Calculated properties

We ran RPBE//r2SCAN+rVV10 on the reaction O-BCl2* + H2O → O-BCl(OH)* + HCl (co-reactant's ligand exchange; following O-H* + BCl3 → O-BCl2* + HCl; the grafted B is bonded to one O and one OH of the surface) on OH-terminated amorphous InGaZnO4 (6.9 OH/nm²) (1.16 nm² cell) (remark: not checked against measurements; one patch of a glass that a learned potential made) and found that its adsorption energy before reaction (negative if bound) is -0.35 eV, its reaction energy (from the separated reactants to the separated products) is -0.08 eV and its reaction energy (from the separated reactants to the separated products, at the best site found) is -0.14 eV. We ran r2SCAN + T-matrix and Boltzmann transport on phosphorus at the arsenic position in zinc-blende gallium arsenide (neutral, 1e20 defects/cm³) (remark: this method missed its lab check) and found that its lattice thermal conductivity at 200 K is 57.3 W/(m K), its lattice thermal conductivity at 400 K is 27.5 W/(m K) and its lattice thermal conductivity at 600 K is 17.7 W/(m K).